Computed values

At the MS2 level, trigonal Au2CoIn (P3m1) (same cell size and shape as Au2AgIn) shows a total magnetic moment per atom of 0.46 Bohr magnetons per atom.
According to PBE+D3(BJ), orthorhombic NbS8VW2 (Pmm2) (-1.6% (010) biaxial strain) has a total magnetic moment per atom of 0.08 Bohr magnetons per atom.